Simulation summary

Within DFT (r2SCAN), In₂B (space group No. 11) is found to have a volume of 21.8 Å³/atom.

Within r2SCAN+U, MgW₂O₆ (space group No. 15) is found to have a volume of 10.9 Å³/atom.

Within hybrid DFT (HSE06), BaReO₃ (space group No. 194) is found to have a volume of 13.5 Å³/atom.

Within DFT (r2SCAN), CoGaB (space group P21/m) is found to have a volume of 11.0 Å³/atom.

Within DFT (r2SCAN), Cu₂HfO₄ (space group No. 4) is found to have a volume of 10.8 Å³/atom.

BiSbCl₈ (space group No. 2) was studied in rev-vdW-DF2, where its volume equals 31.6 Å³/atom.

SbICl6 (space group C2/m) was studied in optB86b-vdW, where its volume equals 31.2 Å³/atom.

Within r2SCAN+rVV10, Ga₂TaSe₅ (space group No. 1) is found to have a volume of 24.0 Å³/atom.

Within r2SCAN+U+rVV10, Tl₃FeI₅ (space group No. 72) is found to have a volume of 36.9 Å³/atom.

Within DFT (r2SCAN), SrCaMoTe₄ (space group No. 10) is found to have a volume of 32.5 Å³/atom.

Within DFT (r2SCAN), ScAlTiO₅ (space group No. 58) is found to have a volume of 13.1 Å³/atom.

Within DFT (PBEsol), Ba₂Ni₂CuN₂ (space group No. 15) is found to have a volume of 19.0 Å³/atom.

Within DFT (r2SCAN), Hf3Ti4Fe16Cu (space group P-43m) is found to have a volume of 13.6 Å³/atom.

Within r2SCAN+rVV10, ordered CdSe₀.₈S₀.₂ (space group No. 156) is found to have a volume of 27.7 Å³/atom.

Within r2SCAN+rVV10, LaGa₃O₆ (space group No. 36) is found to have a volume of 13.0 Å³/atom.

Within DFT (r2SCAN), In₂SnTe (space group No. 51) is found to have a volume of 37.0 Å³/atom.